First-principles data

r²SCAN+rVV10 predicts that W₄MgCaO₁₀ (Amm2) (cell parameters taken from CaMgV₄O₁₀) has a calculated band gap of 0.00 eV.